Within r2SCAN, the (110) surface of CdSnSb2 (I-42d) (18.4 Å film) is found to have an average nearest-neighbor distance of 2.812 angstrom, a slab thickness d between the centres of the outermost atoms of 17.13 angstrom and a minimum interatomic distance of 2.735 angstrom.

Within HSE06, orthorhombic Cd2ZnSeTe2(0 1 0) surface (Cmc2_1) (7.6 Å film) is found to have an average nearest-neighbor distance of 2.567 angstrom, a slab thickness d between the centres of the outermost atoms of 5.641 angstrom and a minimum interatomic distance of 2.341 angstrom.

A film with its surfaces parallel to the (11-20) planes of Sc2AsSe (about 10 Å thick ({110} on the underlying cubic axes), with Bi for the outermost Sc) was studied in PBEsol, where its average nearest-neighbor distance equals 2.684 angstrom, its separation of the outermost nuclei along the surface normal equals 8.967 angstrom and its distance from a substituted site to the nearest host atom in the film equals 2.729 angstrom.

cubic Mn2IrSi(1 1 0) surface (F-43m) (4.1 Å film) was studied in PBEsol, where its average nearest-neighbor distance equals 2.470 angstrom, its slab thickness d between the centres of the outermost atoms equals 2.932 angstrom and its minimum interatomic distance equals 2.424 angstrom.

Within r2SCAN, the (110) surface of VNi2Ga (Fm-3m) (4.0 Å film) is found to have an average nearest-neighbor distance of 2.344 angstrom, a slab thickness d between the centres of the outermost atoms of 2.307 angstrom and a minimum interatomic distance of 2.307 angstrom.

A (111) film of Y6Al2C (about 11 Å thick (on the ordered crystal's own axes), with In for the outermost Al) was studied in PBEsol, where its average nearest-neighbor distance equals 2.586 angstrom, its separation of the outermost nuclei along the surface normal equals 8.418 angstrom and its distance from a substituted site to the nearest host atom in the film equals 3.293 angstrom.

Within r2SCAN, tetragonal Pb2HfRuO6(1 0 0) surface (I4/m) (8.5 Å film) is found to have an average nearest-neighbor distance of 2.057 angstrom, a slab thickness d between the centres of the outermost atoms of 8.197 angstrom and a minimum interatomic distance of 1.773 angstrom.

Within PBEsol, hexagonal Nb2Mn3Al(10-10) surface (P6_3/mmc) (8.3 Å film) is found to have an average nearest-neighbor distance of 2.423 angstrom, a slab thickness d between the centres of the outermost atoms of 7.288 angstrom and a minimum interatomic distance of 1.976 angstrom.

Within HSE06, orthorhombic AgNO3(0 0 1) surface (P2_12_12) (15.3 Å film) is found to have an average nearest-neighbor distance of 1.479 angstrom, a slab thickness d between the centres of the outermost atoms of 14.36 angstrom and a minimum interatomic distance of 1.235 angstrom.

orthorhombic TaPd2(0 1 0) surface (Immm) (9.6 Å film) was studied in r2SCAN, where its average nearest-neighbor distance equals 2.731 angstrom, its slab thickness d between the centres of the outermost atoms equals 7.659 angstrom and its minimum interatomic distance equals 2.691 angstrom.

Within PBEsol, rhombohedral Ni3AgAl4(11-20) surface (R3m) (4.1 Å film) (remark: doubtful: the cells may differ in a second way, such as a distortion that only some of them made, so their differences needn't come from the stated change) is found to have an average nearest-neighbor distance of 2.473 angstrom, a slab thickness d between the centres of the outermost atoms of 2.975 angstrom and a minimum interatomic distance of 2.177 angstrom.

A (111) film of MoO2 (about 8 Å thick, with S for the outermost O) was studied in PBEsol, where its average nearest-neighbor distance equals 2.161 angstrom, its separation of the outermost nuclei along the surface normal equals 8.426 angstrom and its distance from a substituted site to the nearest host atom in the film equals 2.480 angstrom.

Within rVV10, a sheet of Sb3AsS6 (P21/m) (2 layers) is found to have an average nearest-neighbor distance of 2.486 angstrom, a separation of the outermost nuclei along the surface normal of 22.71 angstrom and an average spacing between adjacent layers of 11.15 angstrom.

tetragonal NbNiSi2(1 0 0) surface (P4/nmm) (5.3 Å film) was studied in PBEsol, where its average nearest-neighbor distance equals 2.389 angstrom, its slab thickness d between the centres of the outermost atoms equals 3.659 angstrom and its minimum interatomic distance equals 2.237 angstrom.

Within r2SCAN, orthorhombic CdHg2S3(1 0 0) surface (Cmc2_1) (18.6 Å film) is found to have an average nearest-neighbor distance of 2.497 angstrom, a slab thickness d between the centres of the outermost atoms of 16.74 angstrom and a minimum interatomic distance of 2.355 angstrom.

monoclinic Sc5SiS5(1 0 0) surface (C2/m) (16.5 Å film) was studied in r2SCAN, where its average nearest-neighbor distance equals 2.555 angstrom, its slab thickness d between the centres of the outermost atoms equals 15.18 angstrom and its minimum interatomic distance equals 2.455 angstrom.

Within HSE06, tetragonal Zn2PAt(1 1 0) surface (I-42d) (6.3 Å film) is found to have an average nearest-neighbor distance of 2.377 angstrom, a slab thickness d between the centres of the outermost atoms of 5.160 angstrom and a minimum interatomic distance of 2.245 angstrom.

Within r2SCAN, the (10-10) surface of rhombohedral BaBiO3 (R-3) (3.6 Å film) is found to have an average nearest-neighbor distance of 2.111 angstrom, a slab thickness d between the centres of the outermost atoms of 3.819 angstrom and a minimum interatomic distance of 1.988 angstrom.

Within r2SCAN, the (11-20) surface of FePt2Ni2 (R3m) (5.3 Å film) is found to have an average nearest-neighbor distance of 2.472 angstrom, a slab thickness d between the centres of the outermost atoms of 4.024 angstrom and a minimum interatomic distance of 2.374 angstrom.

rhombohedral Fe4CoAl2(0001) surface (R-3m) (5.8 Å film) was studied in PBEsol, where its average nearest-neighbor distance equals 2.364 angstrom, its slab thickness d between the centres of the outermost atoms equals 4.650 angstrom and its minimum interatomic distance equals 2.325 angstrom.

hexagonal MgYbGa4(11-20) surface (P-6m2) (10.9 Å film) was studied in r2SCAN, where its average nearest-neighbor distance equals 2.703 angstrom, its slab thickness d between the centres of the outermost atoms equals 9.182 angstrom and its minimum interatomic distance equals 2.584 angstrom.

Within r2SCAN, the (100) surface of Ca2Mg5Y (I4/mmm) (8.0 Å film) is found to have an average nearest-neighbor distance of 3.196 angstrom, a slab thickness d between the centres of the outermost atoms of 5.741 angstrom and a minimum interatomic distance of 3.044 angstrom.

rhombohedral Cu7In6(10-11) surface (R-3m) (8.9 Å film) was studied in r2SCAN, where its average nearest-neighbor distance equals 2.589 angstrom, its slab thickness d between the centres of the outermost atoms equals 8.441 angstrom and its minimum interatomic distance equals 2.440 angstrom.

Within PBEsol, a film with its surfaces parallel to the (001) planes of CaMgF4 (about 8 Å thick (on the ordered crystal's own axes), with Br for the outermost F) is found to have an average nearest-neighbor distance of 2.076 angstrom, a separation of the outermost nuclei along the surface normal of 8.972 angstrom and a distance from a substituted site to the nearest host atom in the film of 2.554 angstrom.

monoclinic Li3AlGa2O6(0 1 0) surface (Cm) (13.8 Å film) was studied in HSE06, where its average nearest-neighbor distance equals 1.783 angstrom, its slab thickness d between the centres of the outermost atoms equals 12.88 angstrom and its minimum interatomic distance equals 1.679 angstrom.

Within r2SCAN, tetragonal MgY2Se3(1 0 0) surface (I4/mmm) (7.9 Å film) is found to have an average nearest-neighbor distance of 2.739 angstrom, a slab thickness d between the centres of the outermost atoms of 6.308 angstrom and a minimum interatomic distance of 2.591 angstrom.

Within r2SCAN, tetragonal HfSe(1 0 0) surface (I4_1md) (5.3 Å film) is found to have an average nearest-neighbor distance of 2.646 angstrom, a slab thickness d between the centres of the outermost atoms of 3.785 angstrom and a minimum interatomic distance of 2.520 angstrom.

Within r2SCAN, monoclinic SnTaO3(1 0 0) surface (C2) (5.2 Å film) is found to have an average nearest-neighbor distance of 1.921 angstrom, a slab thickness d between the centres of the outermost atoms of 6.598 angstrom and a minimum interatomic distance of 1.721 angstrom.

Within r2SCAN, the (010) surface of CdHg2Te3 (Cc) (13.8 Å film) is found to have an average nearest-neighbor distance of 2.793 angstrom, a slab thickness d between the centres of the outermost atoms of 12.11 angstrom and a minimum interatomic distance of 2.772 angstrom.

A nanosheet of monoclinic PbGeI4 (C2/m) (4 layers) was studied in r2SCAN+rVV10, where its average nearest-neighbor distance equals 3.059 angstrom, its separation of the outermost nuclei along the surface normal equals 24.61 angstrom and its average spacing between adjacent layers equals 6.968 angstrom.

Within r2SCAN, the (010) surface of Y3Au2Ge4 (C2/m) (4.4 Å film) is found to have an average nearest-neighbor distance of 2.727 angstrom, a slab thickness d between the centres of the outermost atoms of 2.735 angstrom and a minimum interatomic distance of 2.557 angstrom.

Within r2SCAN, tetragonal MoIr8(1 0 0) surface (I4/mmm) (8.1 Å film) is found to have an average nearest-neighbor distance of 2.607 angstrom, a slab thickness d between the centres of the outermost atoms of 6.605 angstrom and a minimum interatomic distance of 2.571 angstrom.